Calculated properties

crystal, space group, case, theory, electronic DOS in a window of about ±0.4 eV centered on the Fermi energy [states/eV per atom]
Zr₃Sb₄, I4/mmm, "Sc at the Zr position (ScZr) (14-fold site), 1 in 15", DFT-HSE06, 0.390